First-principles data

At the hybrid DFT (HSE06) level, an interstitial ruthenium atom in m-HfO2 (remark: a lower state may be missing; less sure for a partly filled d or f shell; the host's gap may be too narrow; this method missed its lab check) shows a donor level (+/0) above E_v of 3.85 eV, a donor level (+/0) below E_c of 1.83 eV, a transition level (0/2-) above E_v of 4.90 eV and a transition level (0/2-) below E_c of 0.78 eV.

According to hybrid DFT (HSE06), substitutional sodium on the silicon site in beta-Si3N4 (No. 176) (remark: the host's gap may be too narrow) has an acceptor level (0/-) above E_v of 0.99 eV, an acceptor level (0/-) below E_c of 4.77 eV, a double acceptor level (-/2-) above E_v of 1.71 eV, a double acceptor level (-/2-) below E_c of 4.06 eV, a triple acceptor level (2-/3-) above E_v of 2.30 eV and a triple acceptor level (2-/3-) below E_c of 3.46 eV.

According to DFT (r2SCAN), Rh on Si's site in 3C-SiC (F-43m) (in its lowest form at each charge) (remark: the spin is unsure; one charge would lose its carrier to a band; not checked against measurements) has an acceptor level (0/-) above E_v of 1.85 eV, a pressure coefficient of the (0/-1) transition level relative to the valence band maximum of 6 meV/GPa and a shift per unit pressure of the (0/-1) trap depth measured from the conduction band edge, E_C − E_T of -8 meV/GPa.